First-principles data

Q: What does r2SCAN give for InPt3Fe9LaSrSb36(20-21) (P3, trigonal) (no spin)?
A: The specific surface energy is 0.89 J m-2.